[SevenNet-l3i5 (machine-learned potential)] InFeMn2N (space group P4/mmm, #123): isotropic shear modulus μ (Hill approximation) = 66.54 GPa, Young's modulus E in the Hill approximation = 181.1 GPa, elastic constant C11 = 374.1 GPa, elastic constant C12 = 247.2 GPa, elastic constant C13 = 114.8 GPa, elastic constant C33 = 303.8 GPa
[MACE-MPA-0 (machine-learned potential)] Pd3W (space group P4/mmm, #123): isotropic shear modulus μ (Hill approximation) = 83.67 GPa, Young's modulus E in the Hill approximation = 220.7 GPa, elastic constant C11 = 356.8 GPa, elastic constant C12 = 119.2 GPa, elastic constant C13 = 149.2 GPa, elastic constant C33 = 282.6 GPa